Task: estimate the rev-vdW-DF2 result for MoNb2Se3Te3 [P3m1, trigonal].
Answer: formation energy per atom -0.52 eV/atom

Task: estimate the DFT (r2SCAN) result for Mg3HgTeSe3 [Imm2, orthorhombic].
Answer: formation energy per atom -1.06 eV/atom

Task: estimate the TM result for HfZr5C6 [P6/mmm, hexagonal].
Answer: formation energy per atom -0.23 eV/atom

Q: What does hybrid DFT (HSE06) give for AgFe2SbTe4 [I-42m, tetragonal] (remark: not the ground state)?
A: The formation energy per atom is -0.15 eV/atom.

Task: estimate the SevenNet-l3i5 (machine-learned potential) result for La4Rh4AlIn [C2/m, monoclinic].
Answer: formation energy per atom -0.80 eV/atom

Q: What does DFT (r2SCAN) give for TaTiPt10 [C2/m, monoclinic]?
A: The formation energy per atom is -0.61 eV/atom.

Q: What does DFT-PBEsol give for Sr3B2O6 [R-3c]?
A: The formation energy per atom is -2.95 eV/atom.

Task: estimate the DFT-PBEsol result for Mn6S3SeTe2 [Cm, monoclinic].
Answer: formation energy per atom -0.15 eV/atom

Q: What does RPA@r2SCAN give for V3Cu [Cmmm, orthorhombic]?
A: The formation energy per atom is 0.03 eV/atom.

Q: What does MACE-MPA-0+D3(BJ) (machine-learned potential) give for HfSn2S6 [P-31m, trigonal]?
A: The formation energy per atom is -0.89 eV/atom.

Task: estimate the RPA@r2SCAN result for In2CoNiSn2 [R3m, rhombohedral].
Answer: formation energy per atom -0.11 eV/atom

Q: What does DFT-PBEsol give for TiMoNiGa5 [Pmm2]?
A: The formation energy per atom is -0.31 eV/atom.

Q: What does mBEEF give for SnPb8Si3 [P3m1, trigonal] (remark: doubtful: it includes the strain energy of another functional's geometry)?
A: The formation energy per atom is 0.42 eV/atom.

Task: estimate the DFT-PBEsol result for Cu2SiSe3 [Cc, monoclinic] (remark: doubtful: it relaxed to a cell whose proportions differ from the given one's by over 8%).
Answer: formation energy per atom -0.28 eV/atom

Q: What does DFT-PBEsol give for Ca2In [P-62m]?
A: The formation energy per atom is -0.38 eV/atom.

Task: estimate the vdW-DF-C09 result for BiNiO3 [R3c, rhombohedral] (remark: doubtful: it includes the strain energy of another functional's geometry).
Answer: formation energy per atom -1.17 eV/atom